DFT results

formula & symmetry & functional & remark & E$_{mix}$ (ref. CaZn$_{5}$ and CaCu$_{5}$, both P6/mmm) [meV atom⁻¹] \\
\hline
CaZnCu$_{4}$ & Cmmm, #65 & PBEsol & doubtful & -21.29 \\